Relaxed structures from a DFT study of Se on O's site in HfZrO4 (P-1)

They can include metastable forms and reference structures, such as a clean host or a free molecule. Learned potentials proposed many of the starting structures, and made any amorphous part.

A periodic cell (Hf24O95SeZr24, charge +3, atomic moments summing to 0.8 μB), relaxed in r2SCAN with forces of up to 0.14 eV/Å left:
144
Lattice="4.2063 -10.4216 -5.2528 -4.2767 -10.3946 5.2606 -6.9153 -0.0147 -10.4522" pbc="T T T"
Zr -3.636 -10.675 -14.22
O -2.258 -9.055 -13.048
O -4.282 -11.28 -12.276
O -4.331 -6.092 -12.255
Zr -0.944 -10.292 -11.903
Hf -3.148 -7.602 -11.553
Hf -3.184 -12.834 -11.549
O -4.894 -13.879 -11.276
O -4.833 -8.7 -11.273
O -6.764 -16.886 -10.568
O -6.714 -11.702 -10.556
O -1.599 -11.715 -10.578
O -6.694 -6.511 -10.554
O -2.06 -9.165 -10.369
O -3.913 -12.175 -9.653
O -3.885 -6.965 -9.671
O -3.926 -17.494 -9.56
Hf -5.807 -18.218 -9.403
Hf -5.638 -13.23 -9.369
Hf -5.605 -8.033 -9.371
Hf -0.5 -8.03 -9.403
Hf -5.686 -2.904 -9.366
Zr -2.74 -15.853 -8.925
Zr -7.944 -15.79 -8.92
Zr -2.725 -10.652 -8.93
Zr -7.844 -10.628 -8.923
Zr -7.849 -5.471 -8.914
Zr -2.701 -5.439 -8.948
O -4.488 -14.786 -8.685
O -4.452 -9.553 -8.657
O 0.645 -9.561 -8.72
O -4.436 -4.327 -8.667
O -1.139 -11.801 -7.973
O -1.117 -6.582 -7.986
O -6.186 -1.355 -7.984
O -6.343 -16.911 -7.945
O -6.279 -11.771 -7.93
O -6.236 -6.572 -7.935
O -1.647 -14.299 -7.743
O -6.778 -14.249 -7.724
O -6.756 -9.058 -7.684
O -1.628 -9.069 -7.748
O -6.755 -3.859 -7.723
O 1.67 -11.304 -7.077
O -3.454 -16.49 -7.011
O -8.612 -11.334 -7.006
O -3.429 -11.3 -7.017
O -8.562 -6.132 -6.958
O -3.418 -6.077 -7.03
Zr -0.056 -10.208 -6.769
Zr -5.179 -15.4 -6.744
Zr -5.128 -10.183 -6.746
Zr -5.138 -4.982 -6.743
Hf -2.294 -18.017 -6.307
Hf -7.373 -12.851 -6.329
Hf -2.25 -12.823 -6.324
Hf -7.307 -7.577 -6.294
Hf -2.226 -7.595 -6.338
O -4.022 -19.108 -6.115
O 1.132 -8.681 -6.066
O -3.973 -3.444 -6.058
O -9.117 -13.873 -5.975
O -3.985 -13.889 -6.048
O -3.943 -8.652 -6.048
O -9.058 -8.717 -5.94
O -0.696 -11.703 -5.353
O -0.663 -6.477 -5.35
O -5.851 -16.9 -5.344
O -0.714 -16.913 -5.341
O -5.796 -11.714 -5.307
O -5.822 -6.478 -5.313
O -1.2 -14.36 -5.121
O -6.321 -14.33 -5.112
O -6.185 -9.123 -5.08
O -1.166 -9.138 -5.118
O -6.281 -3.934 -5.105
O -1.163 -3.91 -5.141
Se -8.812 -10.299 -4.728
O -3.029 -1.724 -4.479
O -3.043 -17.389 -4.431
O -2.997 -12.179 -4.416
O 2.072 -12.161 -4.434
O -2.966 -6.94 -4.427
O 2.131 -6.949 -4.447
O -8.174 -12.106 -4.341
Hf -4.68 -13.295 -4.148
Hf 0.365 -13.244 -4.142
Hf -4.646 -7.984 -4.13
Hf 0.403 -8.024 -4.148
Hf -4.714 -2.846 -4.125
Zr -1.836 -15.861 -3.715
Zr -1.81 -10.645 -3.719
Zr -1.789 -5.415 -3.706
Zr -6.524 -10.638 -3.616
O -3.573 -14.789 -3.437
O 1.56 -14.756 -3.429
O -3.583 -9.581 -3.429
O 1.61 -9.518 -3.441
O -3.534 -4.333 -3.431
O -0.259 -16.981 -2.719
O -5.225 -11.854 -2.657
O -0.226 -11.772 -2.73
O -5.362 -6.583 -2.707
O -0.21 -6.556 -2.73
O -0.82 -19.461 -2.528
O -5.892 -14.27 -2.495
O -0.755 -14.264 -2.504
O -5.816 -9.074 -2.454
O -0.711 -9.053 -2.503
O -0.723 -3.844 -2.511
O -7.635 -11.199 -1.886
O -2.577 -16.485 -1.796
O -2.497 -11.265 -1.77
O -2.524 -6.089 -1.795
Zr -4.3 -15.388 -1.504
Zr 0.833 -15.373 -1.542
Zr 0.864 -10.194 -1.526
Zr -4.266 -5.009 -1.506
Zr 0.858 -4.985 -1.511
Zr -4.18 -10.18 -1.429
Hf -1.455 -18.01 -1.104
Hf -6.515 -12.81 -1.064
Hf -1.366 -12.802 -1.076
Hf -1.333 -7.584 -1.085
Hf -1.42 -2.423 -1.11
O -3.099 -13.866 -0.795
O -3.045 -8.659 -0.773
O -3.102 -3.489 -0.782
O 0.11 -1.368 -0.16
O -4.957 -11.673 -0.09
O -0.345 -19.514 0.072
O -0.293 -14.329 0.114
O -5.39 -9.119 0.133
O -0.25 -9.132 0.123
O -0.284 -3.971 0.114
O -2.138 -12.121 0.822
O -2.108 -6.946 0.824
Hf -3.863 -13.198 1.083
Hf -3.837 -8 1.112
Zr -6.121 -10.611 1.504
O -2.706 -14.697 1.833
O -2.674 -9.514 1.851
O -4.52 -11.746 2.491
Zr -3.545 -10.257 3.644

A periodic cell (Hf24O95SeZr24, charge +6), relaxed in r2SCAN:
144
Lattice="4.2063 -10.4216 -5.2528 -4.2767 -10.3946 5.2606 -6.9153 -0.0147 -10.4522" pbc="T T T"
Zr -3.661 -10.685 -14.16
O -2.331 -9.155 -13.064
O -4.322 -11.315 -12.243
O -4.293 -6.085 -12.242
Zr -1.055 -10.416 -11.87
Hf -3.216 -12.859 -11.53
Hf -3.166 -7.613 -11.529
O -4.825 -8.712 -11.252
O -4.867 -13.943 -11.207
O -6.812 -16.909 -10.584
O -6.695 -11.729 -10.541
O -1.639 -11.746 -10.521
O -6.674 -6.493 -10.536
O -6.688 -1.292 -10.528
O -2.011 -9.165 -10.347
O -3.87 -6.963 -9.66
O -3.915 -12.188 -9.622
Hf -6.007 -18.374 -9.531
O -3.88 -17.433 -9.494
Hf -5.606 -8.025 -9.352
Hf -5.61 -2.827 -9.362
Hf -5.622 -13.244 -9.335
Hf -0.528 -7.988 -9.337
Zr -7.95 -15.816 -8.909
Zr -2.621 -15.691 -8.946
Zr -2.744 -10.655 -8.892
Zr -7.816 -10.647 -8.908
Zr -7.797 -5.428 -8.889
Zr -2.711 -5.424 -8.932
O 0.697 -9.476 -8.725
O -4.419 -14.795 -8.59
O -4.438 -9.539 -8.625
O -4.417 -4.306 -8.642
O -1.11 -6.554 -7.963
Se -3.945 -18.383 -7.868
O -6.291 -17.002 -7.946
O -6.261 -11.778 -7.923
O -1.129 -11.786 -7.939
O -6.235 -6.574 -7.907
O -6.207 -1.376 -7.903
O -6.764 -14.265 -7.697
O -1.641 -14.285 -7.712
O -6.747 -9.059 -7.693
O -1.617 -9.046 -7.734
O -6.737 -3.863 -7.696
O -3.572 -16.844 -7.123
O 1.678 -11.291 -7.064
O -8.592 -11.324 -7.024
O -3.438 -11.316 -6.998
O -3.417 -6.074 -7.018
O -8.584 -6.192 -6.918
Zr -0.061 -10.203 -6.758
Zr -5.293 -15.352 -6.705
Zr -5.141 -10.196 -6.736
Zr -5.127 -4.974 -6.749
Hf -7.429 -12.792 -6.303
Hf -2.251 -12.811 -6.276
Hf -7.355 -7.663 -6.297
Hf -2.225 -7.579 -6.312
O -4.013 -19.05 -6.131
O 1.083 -8.664 -6.061
Hf -1.985 -17.927 -6.024
O -3.928 -14.017 -5.98
O -9.107 -13.879 -5.961
O -3.959 -8.65 -6.002
O -3.963 -3.411 -6.041
O -9.046 -8.845 -5.692
O -5.832 -16.894 -5.329
O -5.787 -11.754 -5.327
O -0.707 -11.669 -5.318
O -5.871 -6.48 -5.29
O -0.68 -6.461 -5.323
O -0.568 -16.815 -5.222
O -6.32 -14.328 -5.093
O -1.158 -14.308 -5.095
O -6.272 -9.187 -5.11
O -1.21 -9.123 -5.091
O -6.235 -3.913 -5.091
O -1.169 -3.877 -5.116
O -3.026 -17.271 -4.459
O -3.036 -1.645 -4.483
O 2.112 -12.156 -4.431
O -3.047 -12.11 -4.41
O -8.188 -12.016 -4.423
O 2.135 -6.974 -4.436
O -3.001 -6.905 -4.415
Hf -4.681 -7.918 -4.193
Hf -4.7 -13.272 -4.119
Hf 0.407 -13.215 -4.122
Hf 0.392 -8.021 -4.123
Hf -4.656 -2.794 -4.105
Zr -6.793 -10.761 -3.778
Zr -1.815 -10.624 -3.719
Zr -1.761 -5.401 -3.688
Zr -1.8 -15.747 -3.623
O -3.539 -14.7 -3.358
O 1.584 -14.741 -3.396
O 1.581 -9.525 -3.417
O -3.509 -4.294 -3.404
O -3.827 -9.507 -3.278
O -0.271 -16.967 -2.68
O -0.251 -11.752 -2.732
O -5.37 -11.729 -2.677
O -6.54 -8.69 -2.675
O -0.196 -6.556 -2.709
O -5.328 -6.517 -2.591
O -0.751 -19.463 -2.519
O -0.725 -14.251 -2.472
O -5.876 -14.217 -2.477
O -0.758 -9.054 -2.491
O -0.703 -3.838 -2.484
O -7.735 -11.148 -1.899
O -2.603 -16.47 -1.787
O -2.479 -11.287 -1.772
O -2.498 -6.075 -1.77
Zr 0.853 -15.403 -1.523
Zr -4.312 -15.343 -1.464
Zr 0.843 -10.19 -1.506
Zr 0.871 -4.978 -1.485
Zr -4.165 -4.934 -1.482
Zr -4.086 -10.276 -1.383
Hf -1.511 -18.01 -1.138
Hf -6.526 -12.766 -1.054
Hf -1.321 -7.581 -1.058
Hf -1.331 -2.378 -1.076
Hf -1.335 -12.831 -1.03
O -3.043 -3.423 -0.768
O -3.083 -13.862 -0.749
O -3.027 -8.683 -0.694
O -4.957 -11.667 -0.056
O -0.446 -19.559 0.062
O -0.279 -14.344 0.144
O -5.364 -9.094 0.097
O -0.237 -9.134 0.126
O -0.246 -3.92 0.139
O -2.155 -12.078 0.808
O -2.053 -6.925 0.862
Hf -3.851 -13.19 1.128
Hf -3.714 -7.987 1.21
Zr -6.079 -10.596 1.585
O -2.687 -14.698 1.849
O -2.571 -9.447 1.954
O -4.478 -11.732 2.552
Zr -3.397 -10.228 3.743

A periodic cell (Hf24O95SeZr24, charge +5, atomic moments summing to 0.8 μB), relaxed in r2SCAN with forces of up to 0.11 eV/Å left:
144
Lattice="4.2063 -10.4216 -5.2528 -4.2767 -10.3946 5.2606 -6.9153 -0.0147 -10.4522" pbc="T T T"
Zr -3.612 -10.655 -14.191
O -2.153 -9.11 -13.124
O -4.255 -11.26 -12.267
O -4.318 -6.064 -12.236
Zr -0.936 -10.305 -11.872
Hf -3.182 -12.837 -11.54
Hf -3.139 -7.59 -11.54
O -4.904 -13.863 -11.276
O -4.825 -8.681 -11.276
O -6.768 -16.859 -10.559
O -1.609 -11.721 -10.557
O -6.686 -6.488 -10.551
O -6.706 -1.272 -10.589
O -6.706 -11.674 -10.544
O -2.065 -9.161 -10.38
O -3.868 -6.96 -9.67
O -3.921 -12.178 -9.637
Hf -5.809 -18.199 -9.424
Hf -5.635 -13.232 -9.364
Hf -5.585 -8.013 -9.371
Hf -0.496 -8.021 -9.399
Hf -5.668 -2.903 -9.335
Zr -7.812 -10.552 -8.966
Zr -2.729 -15.863 -8.93
Zr -7.94 -15.779 -8.909
Zr -2.727 -10.649 -8.922
Zr -7.843 -5.453 -8.912
Zr -2.68 -5.442 -8.922
O -4.484 -14.816 -8.707
O -4.473 -9.564 -8.654
O 0.617 -9.573 -8.727
O -4.424 -4.325 -8.673
O -1.139 -11.801 -7.957
O -1.109 -6.582 -7.966
O -6.153 -1.369 -7.97
O -6.349 -16.944 -7.936
O -6.399 -11.778 -7.904
O -6.236 -6.571 -7.931
O -6.739 -14.285 -7.721
O -1.649 -14.303 -7.746
O -6.774 -9.055 -7.695
O -1.641 -9.068 -7.74
O -6.749 -3.865 -7.719
O 1.712 -11.264 -7.066
O -3.441 -16.515 -7.024
O -3.444 -11.307 -7.014
O -8.571 -6.141 -6.956
O -3.418 -6.086 -7.024
Zr -5.139 -15.435 -6.75
Zr -0.054 -10.201 -6.761
Zr -5.132 -10.195 -6.741
Zr -5.134 -4.988 -6.737
O -8.519 -11.118 -6.617
Hf -2.281 -18.028 -6.296
Hf -7.294 -12.961 -6.288
Hf -2.235 -12.82 -6.323
Hf -7.312 -7.575 -6.309
Hf -2.232 -7.603 -6.324
O -4.002 -19.127 -6.1
O -3.971 -13.899 -6.051
O 1.115 -8.651 -6.067
O -3.974 -3.448 -6.057
O -9.108 -13.812 -6.005
O -3.98 -8.653 -6.037
O -9.077 -8.804 -5.942
O -5.838 -16.902 -5.333
O -0.704 -16.902 -5.339
O -5.769 -11.738 -5.287
O -0.677 -11.691 -5.345
O -5.833 -6.498 -5.315
O -0.675 -6.469 -5.342
O -6.301 -14.346 -5.116
O -1.17 -14.348 -5.124
O -6.25 -9.168 -5.078
O -1.171 -9.135 -5.113
O -6.281 -3.944 -5.104
O -1.161 -3.901 -5.136
Se -8.689 -10.443 -5.005
O -3.049 -1.719 -4.494
O -3.031 -17.385 -4.422
O -2.968 -12.188 -4.405
O 2.136 -12.162 -4.433
O -8.128 -12.114 -4.37
O -2.971 -6.953 -4.406
O 2.123 -6.929 -4.437
O -8.135 -7.118 -4.326
Hf -4.64 -13.296 -4.15
Hf 0.387 -13.221 -4.143
Hf -4.65 -7.989 -4.122
Hf 0.394 -8.014 -4.142
Hf -4.728 -2.849 -4.12
Zr -1.827 -15.84 -3.718
Zr -1.801 -10.635 -3.709
Zr -1.792 -5.406 -3.703
Zr -6.459 -10.67 -3.551
O -3.568 -14.793 -3.427
O 1.57 -14.743 -3.434
O -3.595 -9.6 -3.424
O 1.634 -9.501 -3.443
O -3.534 -4.328 -3.432
O -0.26 -16.955 -2.716
O -0.2 -11.756 -2.728
O -5.347 -6.584 -2.703
O -0.203 -6.534 -2.723
O -0.905 -19.394 -2.567
O -5.177 -11.863 -2.636
O -5.881 -14.266 -2.493
O -0.748 -14.235 -2.504
O -0.695 -9.036 -2.503
O -0.714 -3.817 -2.509
O -5.805 -9.077 -2.445
O -7.632 -11.204 -1.921
O -2.571 -16.433 -1.786
O -2.513 -6.068 -1.786
O -2.458 -11.24 -1.733
Zr -4.302 -15.373 -1.488
Zr 0.83 -15.36 -1.55
Zr 0.881 -10.184 -1.537
Zr -4.256 -4.996 -1.509
Zr 0.864 -4.967 -1.518
Zr -4.152 -10.176 -1.406
Hf -1.497 -17.95 -1.088
Hf -1.348 -12.795 -1.06
Hf -1.323 -7.559 -1.094
Hf -1.404 -2.406 -1.096
Hf -6.509 -12.837 -1.049
O -3.093 -13.831 -0.775
O -3.027 -8.644 -0.763
O -3.08 -3.452 -0.801
O -4.966 -11.672 -0.084
O -0.356 -19.479 0.046
O -0.293 -14.308 0.123
O -5.369 -9.113 0.13
O -0.242 -9.117 0.116
O -0.254 -3.928 0.118
O -2.093 -6.936 0.826
O -2.116 -12.09 0.921
Hf -3.851 -13.18 1.093
Hf -3.835 -7.947 1.09
Zr -6.165 -10.606 1.466
O -2.701 -14.689 1.834
O -2.693 -9.509 1.889
O -4.518 -11.71 2.492
Zr -3.741 -10.139 3.57

A periodic cell (Hf24O95SeZr24, charge +4), relaxed in r2SCAN with forces of up to 0.31 eV/Å left:
144
Lattice="4.2063 -10.4216 -5.2528 -4.2767 -10.3946 5.2606 -6.9153 -0.0147 -10.4522" pbc="T T T"
Zr -3.617 -10.686 -14.206
O -2.155 -9.104 -13.108
O -4.26 -11.273 -12.267
O -4.313 -6.078 -12.236
Zr -0.931 -10.307 -11.877
Hf -3.178 -12.842 -11.54
Hf -3.127 -7.598 -11.544
O -4.899 -13.868 -11.267
O -4.816 -8.691 -11.273
O -6.758 -16.876 -10.557
O -1.606 -11.721 -10.562
O -6.683 -6.51 -10.55
O -6.703 -11.683 -10.54
O -2.056 -9.163 -10.373
O -3.861 -6.967 -9.671
O -3.919 -12.177 -9.637
Hf -5.795 -18.219 -9.428
Hf -5.636 -13.232 -9.356
Hf -5.58 -8.017 -9.368
Hf -0.488 -8.028 -9.397
Hf -5.672 -2.904 -9.353
Zr -2.722 -15.861 -8.925
Zr -7.932 -15.791 -8.906
Zr -2.721 -10.654 -8.923
Zr -7.811 -10.557 -8.942
Zr -7.838 -5.465 -8.905
Zr -2.682 -5.441 -8.928
O -4.478 -14.807 -8.696
O -4.457 -9.562 -8.653
O 0.642 -9.565 -8.717
O -4.433 -4.342 -8.683
O -1.133 -11.805 -7.962
O -1.1 -6.58 -7.972
O -6.165 -1.373 -7.978
O -6.336 -16.945 -7.941
O -6.382 -11.781 -7.901
O -6.227 -6.573 -7.93
O -6.745 -14.28 -7.711
O -1.642 -14.303 -7.742
O -6.75 -9.052 -7.688
O -1.623 -9.07 -7.743
O -6.748 -3.865 -7.718
O 1.691 -11.294 -7.073
O -3.433 -16.506 -7.013
O -3.434 -11.308 -7.015
O -3.407 -6.08 -7.027
O -8.552 -6.127 -6.942
Zr -0.049 -10.208 -6.761
Zr -5.143 -15.426 -6.747
Zr -5.113 -10.177 -6.732
Zr -5.13 -4.985 -6.741
O -8.517 -11.114 -6.618
Hf -2.274 -18.027 -6.296
Hf -7.313 -12.933 -6.28
Hf -2.238 -12.823 -6.319
Hf -7.304 -7.579 -6.292
Hf -2.209 -7.596 -6.33
O -4 -19.12 -6.096
O 1.127 -8.667 -6.063
O -3.967 -3.44 -6.065
O -3.977 -13.893 -6.044
O -9.117 -13.827 -6.019
O -9.06 -8.741 -5.96
O -3.929 -8.652 -6.046
O -5.835 -16.899 -5.335
O -0.698 -16.911 -5.33
O -5.769 -11.72 -5.297
O -0.684 -11.7 -5.343
O -5.818 -6.479 -5.31
O -0.651 -6.468 -5.341
O -1.19 -14.358 -5.117
O -6.305 -14.334 -5.11
O -6.165 -9.124 -5.077
O -1.157 -9.137 -5.108
O -6.273 -3.937 -5.1
O -1.158 -3.899 -5.139
Se -8.714 -10.427 -4.94
O -3.039 -1.709 -4.501
O -3.028 -17.384 -4.422
O -2.976 -12.18 -4.403
O 2.09 -12.168 -4.421
O -2.952 -6.937 -4.421
O 2.135 -6.943 -4.434
O -8.146 -12.154 -4.348
O -8.117 -7.115 -4.301
Hf -4.653 -13.285 -4.138
Hf 0.374 -13.238 -4.133
Hf -4.631 -7.983 -4.125
Hf 0.407 -8.023 -4.137
Hf -4.712 -2.847 -4.123
Zr -1.828 -15.848 -3.71
Zr -1.796 -10.639 -3.704
Zr -1.781 -5.407 -3.705
Zr -6.477 -10.636 -3.6
O -3.564 -14.782 -3.422
O 1.567 -14.756 -3.424
O -3.571 -9.583 -3.416
O 1.634 -9.513 -3.437
O -3.524 -4.324 -3.427
O -0.256 -16.967 -2.711
O -0.209 -11.764 -2.717
O -5.342 -6.582 -2.702
O -0.202 -6.546 -2.721
O -5.199 -11.857 -2.643
O -0.862 -19.426 -2.536
O -5.877 -14.269 -2.491
O -0.746 -14.247 -2.491
O -0.692 -9.045 -2.494
O -0.712 -3.83 -2.509
O -5.798 -9.074 -2.445
O -7.635 -11.182 -1.923
O -2.566 -16.453 -1.783
O -2.513 -6.083 -1.787
O -2.469 -11.253 -1.733
Zr -4.29 -15.373 -1.487
Zr 0.839 -15.369 -1.539
Zr 0.886 -10.191 -1.529
Zr -4.257 -5.007 -1.502
Zr 0.865 -4.983 -1.514
Zr -4.164 -10.183 -1.417
Hf -1.478 -17.974 -1.088
Hf -6.505 -12.814 -1.067
Hf -1.346 -12.796 -1.052
Hf -1.327 -7.573 -1.086
Hf -1.415 -2.423 -1.1
O -3.087 -13.838 -0.769
O -3.027 -8.662 -0.75
O -3.094 -3.483 -0.776
O 0.117 -1.341 -0.16
O -4.954 -11.674 -0.083
O -0.36 -19.501 0.064
O -0.287 -14.319 0.129
O -5.368 -9.118 0.139
O -0.236 -9.129 0.128
O -0.264 -3.966 0.117
O -2.09 -6.952 0.838
O -2.104 -12.108 0.927
Hf -3.848 -13.185 1.103
Hf -3.826 -7.981 1.115
Zr -6.135 -10.61 1.488
O -2.703 -14.708 1.831
O -2.682 -9.534 1.895
O -4.511 -11.719 2.497
Zr -3.676 -10.184 3.65

A periodic cell (Hf24O95SeZr24, charge +6), relaxed in r2SCAN:
144
Lattice="4.2063 -10.4216 -5.2528 -4.2767 -10.3946 5.2606 -6.9153 -0.0147 -10.4522" pbc="T T T"
Zr -3.607 -10.568 -14.123
O -2.111 -9.154 -13.185
O -4.257 -11.237 -12.263
O -4.325 -6.045 -12.241
Zr -0.927 -10.318 -11.864
Hf -3.167 -12.838 -11.546
Hf -3.153 -7.567 -11.528
O -4.896 -13.861 -11.297
O -4.833 -8.663 -11.283
O -6.786 -16.832 -10.58
O -6.708 -11.658 -10.555
O -6.692 -6.439 -10.551
O -1.603 -11.72 -10.538
O -2.075 -9.157 -10.402
O -3.913 -12.18 -9.652
O -3.869 -6.949 -9.674
Hf -5.837 -18.187 -9.455
Hf -5.622 -13.236 -9.384
Hf -5.587 -8.004 -9.37
Hf -0.503 -8.013 -9.412
Hf -5.615 -2.95 -9.279
Zr -2.744 -15.873 -8.952
Zr -7.784 -10.557 -8.979
Zr -7.941 -15.77 -8.92
Zr -2.735 -10.643 -8.924
Zr -2.653 -5.451 -8.923
Zr -7.834 -5.439 -8.92
O 0.598 -9.583 -8.761
O -4.487 -14.821 -8.72
O -4.483 -9.56 -8.664
O -4.41 -4.358 -8.657
O -1.142 -11.803 -7.955
O -1.102 -6.581 -7.968
O -6.366 -16.962 -7.938
O -6.365 -11.789 -7.932
O -6.245 -6.579 -7.93
O -6.154 -1.422 -7.91
O -1.664 -14.308 -7.757
O -1.649 -9.065 -7.753
O -6.729 -14.297 -7.738
O -6.78 -9.059 -7.709
O -6.738 -3.902 -7.715
O -3.45 -16.527 -7.05
O 1.701 -11.254 -7.102
O -3.444 -11.304 -7.019
O -8.601 -6.169 -7
O -3.414 -6.097 -7.024
Zr -5.132 -15.439 -6.761
Zr -0.064 -10.19 -6.777
Zr -5.146 -10.208 -6.746
Zr -5.134 -5.021 -6.721
O -8.422 -11.129 -6.634
Hf -2.297 -18.037 -6.314
Hf -7.262 -12.981 -6.304
Hf -2.231 -12.815 -6.331
Hf -7.343 -7.599 -6.318
Hf -2.244 -7.614 -6.326
O -4.008 -19.128 -6.112
O -3.959 -13.906 -6.06
O 1.086 -13.848 -6.099
O 1.087 -8.625 -6.09
O -3.98 -3.452 -6.067
O -9.09 -13.799 -5.989
O -4.008 -8.66 -6.04
O -9.145 -8.887 -5.903
O -0.726 -16.892 -5.367
O -0.648 -11.682 -5.351
O -0.694 -6.465 -5.35
O -5.833 -16.902 -5.336
O -5.752 -11.751 -5.291
O -5.859 -6.529 -5.327
O -6.283 -14.36 -5.121
O -1.139 -14.33 -5.123
O -10.407 -11.283 -5.133
O -6.328 -9.211 -5.085
O -1.182 -9.132 -5.121
O -6.282 -3.955 -5.112
O -1.157 -3.895 -5.145
Se -8.768 -10.591 -5.035
O 2.338 -12.116 -4.54
O 2.094 -6.895 -4.452
O -3.045 -1.734 -4.487
O -3.034 -17.383 -4.432
O -8.075 -12.161 -4.355
O -2.949 -12.189 -4.414
O -8.171 -7.109 -4.373
O -2.989 -6.966 -4.408
Hf -4.631 -13.286 -4.162
Hf 0.401 -13.195 -4.153
Hf 0.377 -7.99 -4.153
Hf -4.667 -8.01 -4.136
Hf -4.74 -2.849 -4.125
Zr -1.841 -15.82 -3.733
Zr -1.796 -10.627 -3.72
Zr -1.805 -5.412 -3.724
O 1.6 -14.688 -3.457
Zr -6.469 -10.686 -3.544
O -3.545 -4.332 -3.451
O -3.573 -14.785 -3.432
O -3.599 -9.611 -3.438
O 1.635 -9.468 -3.438
O -0.157 -11.735 -2.752
O -0.26 -16.921 -2.746
O -5.357 -6.587 -2.723
O -0.21 -6.519 -2.732
O -0.948 -19.336 -2.628
O -5.169 -11.855 -2.633
O -5.887 -14.259 -2.499
O -0.733 -14.203 -2.53
O -5.81 -9.082 -2.462
O -0.698 -9.022 -2.515
O -0.724 -3.823 -2.544
O -7.63 -11.212 -1.911
O -2.57 -16.388 -1.795
O -2.523 -6.046 -1.802
O -2.437 -11.225 -1.743
Zr 0.826 -15.346 -1.57
Zr -4.306 -15.362 -1.491
Zr 0.863 -10.161 -1.533
Zr -4.291 -5.016 -1.547
Zr 0.875 -4.938 -1.526
Zr -4.144 -10.172 -1.418
Hf -1.488 -2.459 -1.171
Hf -1.528 -17.921 -1.095
Hf -1.345 -12.788 -1.069
Hf -1.321 -7.531 -1.109
Hf -6.511 -12.846 -1.041
O -3.09 -13.814 -0.773
O -3.03 -8.619 -0.796
O -4.957 -11.663 -0.061
O -0.43 -19.43 0.005
O -0.296 -14.292 0.107
O -5.372 -9.11 0.099
O -0.247 -9.094 0.107
O -0.232 -3.823 0.089
O -2.111 -6.887 0.784
O -2.123 -12.056 0.916
Hf -3.848 -7.898 1.031
Hf -3.843 -13.165 1.087
Zr -6.186 -10.598 1.449
O -2.684 -14.654 1.841
O -2.675 -9.441 1.865
O -4.476 -11.704 2.582
Zr -3.75 -10.011 3.462

A periodic cell (Hf12O47SeZr12, charge +6), relaxed in HSE06 with forces of up to 0.13 eV/Å left:
72
Lattice="-6.0065 5.1987 -5.2178 -6.0416 -5.2094 -5.2139 -3.3502 0.0228 10.493" pbc="T T T"
O -8.627 -0.771 -7.206
Zr -10.384 -0.007 -6.587
Hf -7.517 -2.382 -6.397
O -9.066 1.752 -6.162
Hf -7.039 2.865 -6.026
O -10.978 -1.343 -5.253
O -6.42 -3.934 -5.193
O -11.335 1.246 -5.084
O -6.192 1.266 -5.149
O -8.191 -1.684 -4.528
O -8.096 3.541 -4.482
Hf -5.041 -2.762 -4.317
Hf -9.843 -2.853 -4.094
Hf -9.86 2.436 -4.097
Zr -7.007 -0.215 -3.704
Zr -12.053 -0.227 -3.626
O -8.626 0.934 -3.453
O -10.469 -1.358 -2.702
O -5.35 -1.387 -2.745
O -5.639 -3.955 -2.587
O -5.291 3.813 -2.637
O -10.917 1.345 -2.471
O -5.809 1.308 -2.506
O -2.626 -1.253 -1.919
O -7.658 -0.928 -1.861
O -12.791 -0.916 -1.78
O -7.66 4.271 -1.831
Zr -14.449 0.237 -1.473
Zr -9.347 0.187 -1.53
Zr -4.367 0.228 -1.497
Hf -6.469 -2.409 -1.071
Hf -6.505 2.767 -1.068
O -8.182 1.694 -0.75
O -3.109 1.67 -0.825
O -8.097 -3.568 -0.718
O -9.966 -1.326 -0.119
O -4.898 -1.277 -0.11
O -10.469 1.209 0.115
O -5.422 1.242 0.142
O -12.302 -1.678 0.832
O -7.213 -1.663 0.776
O -7.248 3.532 0.795
Hf -8.857 -2.82 1.1
Hf -8.903 2.476 1.059
Zr -10.981 -0.343 1.432
Zr -6.038 -0.212 1.542
Zr -0.893 -0.205 1.599
O -2.553 0.944 1.879
O -7.66 -4.201 1.984
O -7.975 0.893 1.973
O -9.592 -1.307 2.529
O -4.484 -1.34 2.502
O -10.746 1.725 2.548
Se -12.338 2.456 2.617
O -10.072 -3.841 2.733
O -4.942 1.318 2.734
O -9.534 3.917 2.659
O -6.747 -0.976 3.526
Zr -3.333 0.222 3.704
Zr -8.297 0.146 3.822
Hf -5.539 2.81 4.12
Hf -5.521 -2.492 4.184
O -7.214 1.69 4.548
O -7.21 -3.63 4.778
O -9.238 -1.271 5.11
O -4.05 -1.28 5.148
O -4.407 1.281 5.335
O -8.975 4.006 5.309
O -6.262 -1.791 6.211
Hf -7.9 2.374 6.435
Zr -5.001 -0.07 6.744
O -6.772 0.835 7.147
